Within r2SCAN, ScCu$_{3}$Ge$_{2}$ in C2/m is found to have a D(E$_{F}$) of 0.28 per eV per atom.
Within r2SCAN, SrLaCuSi$_{3}$ in Fmmm is found to have a D(E$_{F}$) of 0.41 per eV per atom.
Mg$_{6}$Ga$_{10}$Al in P$\bar{3}$1m was studied in r2SCAN, where its D(E$_{F}$) equals 0.37 per eV per atom.
Au$_{4}$Sn$_{2}$BiSb in I4/mmm was studied in r2SCAN, where its D(E$_{F}$) equals 0.46 per eV per atom.
Within r2SCAN, VFe$_{5}$ in P4/mmm is found to have a D(E$_{F}$) of 0.50 per eV per atom.
Within r2SCAN, V12PtSi3 in Pmmm is found to have a D(E$_{F}$) of 0.98 per eV per atom.
AgInSe$_{2}$ (silver indium selenide) in R$\bar{3}$m was studied in r2SCAN, where its D(E$_{F}$) equals 0.15 per eV per atom.
NiPtZn in Cm was studied in r2SCAN, where its D(E$_{F}$) equals 0.49 per eV per atom.
Sr$_{3}$AuZn$_{3}$ in C2/m was studied in r2SCAN, where its D(E$_{F}$) equals 0.69 per eV per atom.
Within r2SCAN, NbV$_{5}$Mo$_{2}$ in I4/mmm is found to have a D(E$_{F}$) of 1.01 per eV per atom.
Within r2SCAN, Ba$_{2}$YIrO$_{6}$ in Fm$\bar{3}$m is found to have a D(E$_{F}$) of 0.30 per eV per atom.
Within r2SCAN, Sc3MgGa2 in P4/mmm is found to have a D(E$_{F}$) of 0.56 per eV per atom.